First-principles data

crystal; case; functional; remark; barrier height to the tetragonal (t) phase [meV per formula unit]
polar orthorhombic HfO2 (space group Pca2_1) with compensating V_O on 3.12% of O sites and Y on 12.5% of cation sites, the dopants filling adjacent cation planes normal to the b axis in turn; stress-free, Hf28Y4O62 cell, uniform polarization reversal through the tetragonal structure; r²SCAN+rVV10; "not checked against measurements; the tetragonal structure is distorted; the reversed state isn't stable"; 61.3